Computed values

DFT-LDA gives dual cation-doped m-ZrO<sub>2</sub> (P21/c) with Y on 12.5% and Ce on 6.25% of cation sites and charge-compensating vacancies on 3.12% of O sites (zero pressure, one Zr<sub>26</sub>Y<sub>4</sub>Ce<sub>2</sub>O<sub>62</sub> SQS) a mean strain-clamped static permittivity, electronic plus ionic of 19.8, a lowest principal low-frequency permittivity at constant strain, electronic plus ionic of 18.0, an intermediate principal static dielectric constant (strain-clamped) of 19.7 and a largest eigenvalue of the static dielectric tensor at fixed strain of 21.9.
ωB97M-V//ωB97X-D3(BJ) gives gaseous SnMeF (name: fluoro(methyl)tin) an energy of the optimised cation relative to the vertically ionised molecule of -0.25 eV and an energy change of the anion on relaxation from the neutral geometry of -0.10 eV.
RPBE-D3//r²SCAN+rVV10 predicts that WF<sub>6</sub> on the α-cristobalite SiO<sub>2</sub>(101) facet with 4.9 Si–CH<sub>3</sub> moieties per nm² (non-dissociative adsorption, θ = 0.61 nm⁻²) (remark: not checked against measurements; at best metastable, as a reacted form is lower in r2SCAN+rVV10) has an adsorption energy, negative when adsorption is favourable of -0.29 eV.
PBEsol (partly with r²SCAN force constants) + T-matrix and Boltzmann transport predicts that a phosphorus-for-silicon substitution in beta-Si<sub>3</sub>N<sub>4</sub> (defect charge +1, conc. 1E20 cm-3, w/o free-carrier scattering, directional avg.) (remark: the same calculation in r2SCAN missed its lab check on dopants that give free carriers; the defect's scattering is probably a little low; this method makes the pure crystal's conductivity far too high) has a lattice thermal conductivity κ<sub>L</sub> at 300 K including only the force-constant perturbation of the defect of 149 W m-1 K-1.
r2SCAN meta-GGA predicts that H trapped at a vacancy of Al in AuAl2 (Fm-3m) (H next to 1 Au and 1 Al, including the vacancy's formation, H taken from H2 gas, removed Al referred to the pure element) (remark: not checked against measurements) has a solution energy E<sub>sol</sub> excluding zero-point energy of 2.23 eV and a dissolution energy including zero-point vibrational energy of 2.25 eV.
rev-vdW-DF2 gives C substituting for Cl in free-standing monolayer BiOCl (remark: the same atoms are lower as another defect; its spin or shape changed in this method; such values missed their lab check) a (2-/2+) charge transition level above the VBM of 2.32 eV, a (2-/2+) charge transition level below the CBM of 0.43 eV and a vacuum-referenced (+2/-2) charge transition level of -5.34 eV.
transition-state theory on HSE06-D3(BJ)//r²SCAN+rVV10 gives the reaction Si-H* + MoO2Cl2 → Si-MoO2Cl* + HCl on H-terminated Si(110) (one H per top-layer Si atom) (at a gas pressure of 10 Pa, in a 1.25 nm² simulation cell) (remark: r2SCAN+rVV10 missed its lab check on sticking probabilities; a higher saddle may lie on the way; a spin crossing wasn't calculated; from a constrained structure, not a true saddle; the product isn't quite the equation's; with estimated vibrations) a log10(r<sub>net</sub> / s⁻¹) per site at 150 °C, competing reactions neglected of -3.9, a log10(r<sub>net</sub> / s⁻¹) per site at 250 °C, competing reactions neglected of -3.3, a log10(r<sub>net</sub> / s⁻¹) per site at 350 °C, competing reactions neglected of -2.8 and a log10(r<sub>net</sub> / s⁻¹) per site at 450 °C, competing reactions neglected of -2.4.
LDA on r²SCAN+rVV10 geometries predicts that a vacuum-separated ZrO<sub>2</sub> (100) slab containing 6 cation planes and constructed from the non-centrosymmetric orthorhombic structure (space group Pca2_1) (polar axis ∥ c, 1 O_ads (peroxide)/26 Å² on each face) (remark: not checked against measurements) has a total energy of the corresponding bulk phase relative to the bulk m-phase (P21/c) of 40.1 meV per cation.
r²SCAN ΔSCF on r²SCAN+rVV10 geometries predicts that an O atom (bonded to C, and to Ti of the surface) of intact adsorbed benzaldehyde on TiN(111) with a complete O monolayer at the would-be N positions and 1/3 ML of H bound to O (surface coverage 1.08 nm⁻²) (remark: not checked against measurements; an idealized termination; a bond of the surface opens) has a core-level O 1s binding-energy shift (relative to O bonded to C in gaseous benzaldehyde, after adding the adsorbate-free surface's work function) of -2.78 eV, an initial-state part of the O 1s shift (relative to O bonded to C in gaseous benzaldehyde, after adding the adsorbate-free surface's work function) of -0.58 eV and a final-state (screening) part of the O 1s shift (relative to O bonded to C in gaseous benzaldehyde, after adding the adsorbate-free surface's work function) of -2.20 eV.
LAK on r²SCAN geometries predicts that an O atom (neighbours Ga at 2.04 Å (which has 5 O), In at 2.16 Å (4 O), In at 2.17 Å (7 O), In at 2.32 Å (6 O); 2.62 Å from the defect) at an O vacancy (charge +1; the missing O was bonded to 3 In and 1 Zn; nearest metals In at 1.9 Å, Zn at 2.2 Å, In at 2.3 Å, In at 2.4 Å and Ga at 3.3 Å) in amorphous mixed oxide of indium, gallium and zinc in the atomic proportions 2:1:1 (remark: not checked against measurements; a learned potential made the glass; this form is never the stable one in HSE06) has a ¹⁷O Fermi contact term of -83.0 MHz, a smallest-magnitude principal value of the ¹⁷O hyperfine tensor of -66.0 MHz, a ¹⁷O HFC tensor principal value of intermediate magnitude of -67.0 MHz and a largest-magnitude principal component of the oxygen-17 hyperfine interaction of -117 MHz.
transition-state theory with Eckart tunneling on ωB97M-V//ωB97X-D3(BJ) (ωB97X-V for some structures) gives the gas-phase reaction MoOCl4 + Si(NH2)(OSiH3)3 → Mo(NHSi(OSiH3)3)(OH)Cl4 (second reactant: a molecular model of an amino group on oxide; surface modeled: silicon oxynitride) (remark: not checked against measurements) a log10 of the reaction efficiency k/k<sub>coll</sub> at 100 °C in the high-pressure limit of -27.1, a log10 of the reaction efficiency k/k<sub>coll</sub> at 200 °C in the high-pressure limit of -23.0, a log10 of the reaction efficiency k/k<sub>coll</sub> at 300 °C in the high-pressure limit of -20.3 and a log10 of the reaction efficiency k/k<sub>coll</sub> at 400 °C in the high-pressure limit of -18.4.
LAK on r²SCAN geometries predicts that a Zn atom (bonded to 4 O; 3.69 Å from the defect) at interstitial H (charge +1; as a hydroxyl; nearest metals Zn at 2.6 Å, Ga at 2.7 Å, Zn at 2.8 Å, Zn at 2.8 Å and In at 2.9 Å) in amorphous mixed oxide of indium, gallium and zinc in the atomic proportions 5:1:6 (remark: such values missed their lab check; a learned potential made the glass) has a ⁶⁷Zn quadrupole coupling C_Q (eQV_zz/h) of 35.2 MHz.
HSE06 hybrid DFT gives a titanium-for-tin substitution in cassiterite (SnO<sub>2</sub>) (charge +1, spin 1/2, about C2v symmetry, nucleus: Sn with 6 O at 2.05 to 2.10 Å, 4.76 Å from the atom with the most spin) (remark: the isotropic part lacks core polarization) a smallest-magnitude principal value of the ¹¹⁹Sn hyperfine tensor of 10.3 MHz, an intermediate-magnitude principal value of the ¹¹⁹Sn hyperfine tensor of 10.3 MHz and a tin-119 hyperfine tensor eigenvalue with the largest absolute value of 11.5 MHz.
scalar-relativistic r²SCAN gives a two-atom system of uncharged N and I in free space (energetically most favorable electronic state identified) a highest occupied molecular orbital energy at a separation of 1.1 Å of -4.90 eV, a highest occupied molecular orbital energy at a separation of 1.2 Å of -4.95 eV, a highest occupied molecular orbital energy at a separation of 1.3 Å of -5.09 eV, a highest occupied molecular orbital energy at a separation of 1.4 Å of -5.28 eV, a highest occupied molecular orbital energy at a separation of 1.5 Å of -5.51 eV and a highest occupied molecular orbital energy at a separation of 1.6 Å of -5.77 eV.
rev-vdW-DF2 gives SiH on the Si-terminated (111) surface of NiSi<sub>2</sub> a Bader charge on the adsorbate (net) of 0.03 e, a ΔΦ<sub>ads</sub> at an area of 1.15 nm² per adsorbate of -0.02 eV and a harmonic ν<sub>max</sub> of the adsorbate of 2026 cm-1.
rev-vdW-DF2//r²SCAN+rVV10 gives (cyclopentadienyl)tris(dimethylamido)hafnium adsorbed on a full inhibitor layer of C6H6 (bound by C6H6 → C6H6*; 2.5 per nm²), less one molecule per cell, on clean Ru(0001) (surface cell area 1.57 nm²) (remark: not checked against measurements) an E<sub>ads</sub> of the molecule (negative = bound) of -1.34 eV.